The reaction RuCpEt(CO)2 → RuC9H10O2* (in which the surface's Si-N bond parts; RuCpEt(CO)2 = dicarbonyl(cyclopentadienyl)(ethyl)ruthenium) on non-crystalline Si3N4 with 4.3 surface NH2 and 4.3 surface NH per square nanometer (1.16 nm² cell) was studied in HSE06-D3(BJ)//r²SCAN+rVV10 (remark: not checked against measurements; its edge-sharing tetrahedra may be unusually reactive; one patch of a glass that a learned potential made; the slab has a lower form), where its ΔE_rxn (separated reactants → adsorbed products) equals -0.99 eV. the dissociation of adsorbed Mo(NH) into adsorbed MoN and H on Mo/N-terminated β-Mo2N(001) was studied in optB88-vdW//rev-vdW-DF2 (remark: this method puts whole depositions too far uphill; the program warned about an electronic state), where its energy of reaction with all species adsorbed separately equals -0.19 eV. Within HSE06-D3(BJ)//r²SCAN+rVV10, the reaction O-H* + InMe3 → O-InMe2* + CH4 (InMe3 = trimethylindium) on amorphous SiO2 with 4.1 OH per nm² (1.45 nm² cell) (remark: not checked against measurements; one patch of a glass that a learned potential made; the slab has a lower form) is found to have a ΔE_rxn (separated reactants → adsorbed products) of -2.01 eV, an overall energy change of reaction from isolated reactants to isolated products of -1.85 eV and a desorption energy of the gaseous by-product of 0.16 eV. Within rev-vdW-DF2//r²SCAN+rVV10, the reaction SiH4 → SiH3* + H* on amorphous HfO2 film surface with an areal OH density of 6.7/nm² (1.19 nm² cell) (remark: not checked against measurements; one patch of a glass that a learned potential made; other bonds change too) is found to have a ΔE_rxn (separated reactants → adsorbed products) of 0.45 eV. Within r²SCAN+rVV10//rev-vdW-DF2, Al(C2H5)Br2* -> Al(C2H5)Br* + Br* on γ-TiAl(110) with Al termination (remark: this method puts whole depositions too far uphill; the slab's lower magnetic state isn't used) is found to have an energy of reaction with all species adsorbed separately of 0.11 eV. Within ωB97M-V//r²SCAN+rVV10, the reaction SnCl4 → SnCl3* + Cl* (opening one of the surface's Si-Si bonds) on Si(100)-(2×1) with H-Si-Si-H surface dimers (one H per dimer atom) (1.18 nm² cell) (remark: not checked against measurements; other bonds change too) is found to have a ΔE_rxn (separated reactants → adsorbed products) of -1.07 eV. Within RPBE//rev-vdW-DF2, the surface reaction between AlH3Cl* and MoCl3* giving MoHCl3* and AlH2Cl* on molybdenum (110) (remark: this method puts whole depositions too far uphill; a bond is so stretched that an adsorbate may be little more than its pieces) is found to have an energy of reaction with all species adsorbed separately of -0.93 eV. The reaction Si-CH3 + H2 → Si-H + CH4 of one molecule with one Si-CH3 bond in OSG network (SiCOH) of composition Si30C10O55H30 with a third as many CH3 groups as silicon atoms (at one 1.83 Å bond picked for a low transition state, with the attacked Si bonded to 3 O and 1 C, and the leaving C to 3 H and 1 Si at angles of 107°, 112° and 113° to the bond) was studied in r²SCAN on r²SCAN+rVV10 geometries (remark: the same calculation in r2SCAN+rVV10 missed its lab check on reaction energies; the glass is a bond-switching model), where its reaction energy E_rxn (w.r.t. the isolated molecule and bare glass, by-product outgassed, negative if downhill) equals -0.20 eV. Within optB88-vdW//rev-vdW-DF2, the elementary step *SiH2I → *SiHI + *H on the Ni/Si-terminated (010) facet of NiSi in the cell setting with b < a < c (remark: not checked against measurements) is found to have an energy of reaction with all species adsorbed separately of -0.63 eV. the reaction Ir(MeCp)(cod)* → Ir(cyclo[CCH2CH2CHCHCH2CH2CH])(MeCp)* + H* on Ir(111) (cod: 1,5-cyclooctadiene) was studied in RPBE//rev-vdW-DF2 (remark: this method puts whole depositions too far uphill), where its energy of reaction with all species adsorbed separately equals -1.18 eV. Within RPBE//rev-vdW-DF2, the conversion of adsorbed Ir(CO)3 and adsorbed AlH3Cl into adsorbed IrH(CO)3 and adsorbed AlH2Cl on Al/Ir-terminated IrAl(110) (remark: this method puts whole depositions too far uphill; a bond is so stretched that an adsorbate may be little more than its pieces) is found to have an energy of reaction with all species adsorbed separately of -0.22 eV. Within rev-vdW-DF2//r²SCAN+rVV10, the reaction O-[C3H9Si]* + MoCp2H2 → O-MoH(C5H5)2* + [C3H9Si]H (MoCp2H2 = bis(cyclopentadienyl)dihydridomolybdenum) at a full inhibitor layer of (dimethylamino)trimethylsilane (bound by SiMe3(NMe2) + H* → SiC3H9* + C2H7N; 2.7 per nm²), less one molecule per cell, on amorphous Al2O3 film surface with an areal OH density of 7.2/nm² (1.11 nm² cell) (remark: not checked against measurements; one patch of a glass that a learned potential made; the slab has a lower form) is found to have a ΔE_rxn (separated reactants → adsorbed products) of 1.49 eV and an overall energy change of reaction from isolated reactants to isolated products of 1.36 eV. Within RPBE//rev-vdW-DF2, decomposition of adsorbed RhH(CO)2 to adsorbed RhH(CO) and adsorbed CO on the Rh(111) surface (remark: this method puts whole depositions too far uphill) is found to have an energy of reaction with all species adsorbed separately of 0.05 eV. Within rev-vdW-DF2//r²SCAN+rVV10, the reaction Ru(tmm)(CO)3 → C7H5O3Ru* + H* (by C-H scission; Ru(tmm)(CO)3 = tricarbonyl(trimethylenemethane)ruthenium) at a full inhibitor layer of butanethiol (bound by BuSH → C4H9S* + ½ H2; 5.7 per nm²), less one molecule per cell, on bare (0001) face of ruthenium (1.57 nm² cell) (remark: not checked against measurements) is found to have a ΔE_rxn (separated reactants → adsorbed products) of 0.15 eV. Within r²SCAN on r²SCAN+rVV10 geometries, the reaction Si-F + H2 → Si-H + HF of one molecule with one Si-F bond in fluorinated silicate glass (SiOF) containing 7 at.% F (Si36F8O68 cell) (at one 1.58 Å bond picked for a low product, with the attacked Si bonded to 1 F and 3 O, and the leaving F to 1 Si) (remark: the same calculation in r2SCAN+rVV10 missed its lab check on reaction energies; the glass is a bond-switching model) is found to have a reaction energy E_rxn (w.r.t. the isolated molecule and bare glass, by-product outgassed, negative if downhill) of 1.38 eV. Within r²SCAN on r²SCAN+rVV10 geometries, the reaction Si-O + HF → Si-F + H-O of one molecule with one Si-O bond in Si28B6P4O75 glass (a borophosphosilicate with Si, B and P in the atomic proportions 14:3:2) (at one 1.61 Å bond picked for a low product, with the attacked Si bonded to 4 O, and the leaving O to 1 B and 1 Si at an angle of 130° to the bond) (remark: the same calculation in r2SCAN+rVV10 missed its lab check on reaction energies; the glass is a bond-switching model) is found to have an energy of the product minus that of the free molecule plus the empty glass of -0.62 eV. Within rev-vdW-DF2 on r²SCAN+rVV10 geometries, the reaction Zr-O + H2O → Zr-OH + H-O of one molecule with one Zr-O bond in amorphous ZrSiO4 (at one 2.12 Å bond picked as typical, with the attacked Zr bonded to 7 O, and the leaving O to 3 Zr at angles of 109° and 132° to the bond) (remark: the same calculation in r2SCAN+rVV10 missed its lab check on reaction energies; a learned potential made the glass; other bonds change too; the search is unsure in glasses with a metal; the attacked bond doesn't fully break; includes a lasting rearrangement of the glass) is found to have an energy of the product minus that of the free molecule plus the empty glass of 0.22 eV. Within optB88-vdW//rev-vdW-DF2, Cl elimination from adsorbed cyclo[C(CH2CH3)(SiCl2)CHCHCHCH] to adsorbed cyclo[C(CH2CH3)(SiCl)CHCHCHCH] plus adsorbed Cl on the Si-terminated CoSi2(111) surface (remark: not checked against measurements) is found to have an energy of reaction with all species adsorbed separately of -0.09 eV. The reaction Ru(tmm)(CO)3 → Ru(tmm)(CO)2* + CO (Ru(tmm)(CO)3 = tricarbonyl(trimethylenemethane)ruthenium) at a full inhibitor layer of acetic acid (bound by AcOH + OH* → C2H3O2* + H2O; 4.1 per nm²), less one molecule per cell, on amorphous TiO2 film surface with an areal OH density of 4.1/nm² (1.46 nm² cell) was studied in ωB97M-V//r²SCAN+rVV10 (remark: not checked against measurements; its electronic state is in doubt; one patch of a glass that a learned potential made), where its ΔE_rxn (separated reactants → adsorbed products) equals 0.33 eV and its overall energy change of reaction from isolated reactants to isolated products equals 0.62 eV. The reaction SiH2Cl* → SiH2* + Cl* (decomposition of an adsorbed fragment; the group's Cl moves to a surface Ge atom that is bonded to its site, and its Si atom bonds to a surface Ge atom that is bonded to its site) at neighbouring atoms of two dimers in one row (Ge-SiH2Cl and Ge-Cl) on clean Ge(001)-(2×1) apart from the reaction site (2.56 nm² cell) was studied in rev-vdW-DF2//r²SCAN+rVV10 (remark: not checked against measurements), where its reaction energy equals 0.19 eV and its reaction energy to the product, at the best site found equals 0.10 eV. BN_ads → B_ads + N_ads on RhAl(110), Al/Rh-terminated was studied in rev-vdW-DF2 (remark: not checked against measurements), where its energy of reaction with all species adsorbed separately equals 0.94 eV. the reaction Rh(C2H4)2(Cp)* → Rh(C2H4)(Cp)* + C2H4* on Si-terminated MnP-type RhSi(011) (axes b < a < c) was studied in optB88-vdW//rev-vdW-DF2 (remark: this method puts whole depositions too far uphill), where its energy of reaction with all species adsorbed separately equals -1.64 eV. the reaction Nb(N(CH3)2)* + H* → Nb* + HN(CH3)2* on Si-terminated NbSi2(10-12) was studied in RPBE//rev-vdW-DF2 (remark: this method puts whole depositions too far uphill; the surface itself rearranges), where its energy of reaction with all species adsorbed separately equals 0.90 eV. Within RPBE//r²SCAN+rVV10, the etch step NF3(g) → F (on 1 Ir) + NF2 (on 1 Ir) (NF3 breaking its N-F bond) on bare IrO2(110) surface (1.20 nm² cell) (remark: not checked against measurements; a structure isn't fully relaxed; its electronic state is in doubt) is found to have a ΔE from the separated reactants to the product of -2.38 eV.